First-principles data

Compound & System & Functional & Remark & Total energy referenced to the rutile polymorph [meV per formula unit] \\
\hline
anatase TiO2 with 1 Nd for Ti and 1 interstitial H in 16 formula units & lowest arrangement found, stress-free & r2SCAN+rVV10 & this method missed its lab check; the rutile cell is partly reconstructed; the rutile cell can't hold a distortion that may lower it; these methods wrongly put other TiO2 phases below rutile & 5.3 \\
TiO2 (α-PbO2 prototype, 16 f.u.) with 1 In-for-Ti and 1 V-for-Ti substitutions & most stable configuration found, fully relaxed cell & HSE06 on r2SCAN+rVV10 geometries & the same calculation in r2SCAN+rVV10 missed its lab check; these methods wrongly put other TiO2 phases below rutile; the α-PbO2-type cell's phonons weren't tested & -19.8 \\
TiO2 (α-PbO2 prototype, 16 f.u.) with 1 Sc-for-Ti and 1 P-for-Ti substitutions & most stable configuration found, fully relaxed cell & DFT-PBEsol & the same calculation in r2SCAN+rVV10 missed its lab check; these methods wrongly put other TiO2 phases below rutile; the α-PbO2-type cell's phonons weren't tested & -23.5 \\